Computed values

dissociation of MnI(CO)₅ into Mn(CO)₅ and I in the gas phase; ωB97M-V//ωB97X-D3(BJ) (remark: not checked against measurements); dissociation energy at 0 K 2.37 eV
unimolecular gas-phase decomposition of CF₃CH₂OH to CF₃ + CH₂OH, parent molecule: 2,2,2-trifluoroethanol; r2SCAN-D4//ωB97X-D3(BJ) (remark: not checked against measurements); dissociation energy at 0 K 3.72 eV
dissociation of CFI into CF and I in the gas phase; PBE0-D3(BJ)//ωB97X-D3(BJ) (remark: not checked against measurements); dissociation energy at 0 K 2.03 eV
gas-phase dissociation n-C3F7 → CF3CF2CF + F, parent molecule: heptafluoropropyl radical; ωB97M-V//ωB97X-D3(BJ) (remark: not checked against measurements); dissociation energy at 0 K 4.73 eV